Simulation summary

CaFeNiSi₂ (I-4m2), (100) slab, 11.6 Å thin film
functional: DFT-PBEsol
density of states within about 0.2 eV of the Fermi energy: 0.644 states/eV per atom
spin polarization near the Fermi level: -3.99 %
maximum spin magnetic moment on a single atom: 1.769 μ_B

KBa₂BiO (P2/m), S_O center, 1 out of 6
functional: DFT-r2SCAN
substitutional energy: 1.54 eV

TaRu₃Al₂ (P4/mmm), (110) slab, 8.7 Å thin film
functional: r2SCAN+SOC
surface energy per unit area: 2.63 J/m2

Ga₂Al₂TeSe₅ (P1)
functional: PET-OMat-S (machine-learned potential)
shear sound speed (polycrystalline): 2.101 km s⁻¹
Debye temperature (elastic): 230.3 K

Fr4TlBr5 (I4)
functional: MS0
calculated minimum vertical band gap: 4.291 eV

Nb₃Mn₇FeIn (P3m1), Sc_Nb center (next to 3 In, 12 Mn and 1 Nb), 1 out of 9
functional: GAM
remark: doubtful: it includes the strain energy of another functional's geometry
substitutional energy: 0.47 eV

Hf2ScNb5C8 (Cmmm), far pair
functional: DFT-PBEsol
density of states within about 0.4 eV of the Fermi energy: 0.294 states/eV per atom
E_int of the pair (< 0 for attraction): 0.019 eV

PdAu₃In₂ (C2/m), (100) slab, 12.0 Å thin film
functional: OFR2
remark: doubtful: it includes the strain energy of another functional's geometry
surface energy per unit area: 1.02 J/m2